HSE06-D3//r2SCAN+rVV10 gives SiH(NMe2)3 adsorbed on hydroxylated α-Al2O3(0001), with 15.3 bridging OH per nm² (0.73 intact molecules per nm²) (remark: not checked against measurements) an Ead (negative values indicate attraction to the surface) of -0.99 eV.

r2SCAN on r2SCAN+rVV10 geometries gives a C atom (in C8H23HfN4; bonded to 3 H and N; C-N 1.47 Å; one of 2 alike) of the adsorbed product of the step O-Hf(NEtMe)3* + Me2NNH2 → O-Hf(NEtMe)2(NHNMe2)* + HNEtMe (earlier: Hf(NEtMe)4 binds at O-H and loses NEtMe as HNEtMe) on hydroxylated α-cristobalite SiO2(101) (single silanols, 4.9 OH/nm²) (coverage = 0.61/nm2) (remark: the product may have lower forms) a C Bader charge (ground state) of 0.31 e, a Bader charge of C with the core hole (hole charge included) of -0.80 e, a screening electrons gained by the adsorbate with the core hole (Bader count, which overstates charge transfer) of 0.09 and a max–min spread in initial-state C 1s chemical shifts among like atoms of 0.27 eV.